According to PBEsol, monoclinic Ru3CoCu6Al2 intermetallic [#8] (+4.5% strain along [010], no Poisson relaxation) has a mean density of states in a window of roughly ±0.4 eV centred on E_F of 0.735 states/eV per atom, a degree of spin polarisation around E_F of -21.68 %, a largest on-site spin moment of 1.661 μ_B and a tension-positive uniaxial stress of 12.04 GPa.
According to r2SCAN, CdGePSb [C2] has an atomic volume of 27 Å³/atom.